DFT results

DFT-r2SCAN run on Cl substituting for Si at the coincidence interface of B20 CoSi(001) with bcc Ta(110), replacing silicon 0.3 Å away from the interface, one solute atom every 1.15 nm², tantalum strained 2.7% and -3.2% to fit a 6:15 ratio of surface cells at 1° rotation (remark: not checked against measurements; an idealized interface, with no sites tried inside the Ta; the host has moments that may be an artifact; the interface was relaxed in a higher electronic state) finished: E_seg relative to a substitutional site in bulk CoSi (negative if bound) = -2.27 eV
ωB97M-V//r2SCAN+rVV10 run on AlEt3 adsorbed on amorphous Si3N4 with 4.3 NH2 and 4.3 NH per nm², molecular adsorbate, areal density 0.86 nm⁻² (remark: not checked against measurements; one small patch, and a learned potential made the glass; counts from the monomer, though the vapour can be largely dimers; the surface is metastable, as it has a lower form) finished: E_ad (negative values indicate attraction to the surface) = -1.85 eV
transition-state theory on optB88-vdW//r2SCAN+rVV10 run on bare Cu(111), reaction [C5H4N]* + Hf(OtBu)4 → OtBu* + [C5H4N]Hf(OtBu)3* (Hf(OtBu)4 = tetrakis(tert-butoxo)hafnium) at a full inhibitor layer of pyridine (bound by pyridine → C5H4N* + ½ H2; 4.7 per nm²), 1.48 nm² cell, gas at 10 Pa (remark: not checked against measurements; a surface atom is drawn up, over an unknown barrier; from a constrained structure, not a true saddle; the final products' energy is unknown; with estimated vibrations) finished: log10 of net reaction events per site per second at 150 °C, disregarding competing reactions = -44.0, log10 of net reaction events per site per second at 250 °C, disregarding competing reactions = -36.4, log10 of net reaction events per site per second at 350 °C, disregarding competing reactions = -31.3
DFT-HSE06 run on polar orthorhombic (Pca21) HfO2 with Ce on 6.25% of the cation sites, with the dopants filling adjacent cation planes in turn, normal to the polar phase's c axis, stress-free, Hf30Ce2O64 cell (remark: not checked against measurements) finished: average high-frequency dielectric constant ε_∞ = 4.49